Computed values

| crystal | symmetry | case | functional | result |
|---|---|---|---|---|
| SnGeSi2N4 | I-4 | - | PET-OMat-S (machine-learned potential) | V/N 13.0 Å³ per atom |
| SrFeBi2O6 | R3 | +3% uniaxial deformation along [0001], cell otherwise fixed | DFT-HSE06 | computed bandgap energy 0.31 eV |
| cubic Li2S | - | - | MACE-MPA-0 (machine-learned potential) | aggregate compressional wave velocity VP 7.044 km/s; speed of sound (shear waves, polycrystal) 4.414 km/s; Debye temperature from elastic constants 578.2 K |
| SO3 | P21/c | biaxially strained by +3% in the (001) plane, cell otherwise fixed | HSE06+D3(BJ) | computed lowest direct bandgap 7.464 eV; median optical transition energy 13.08 eV |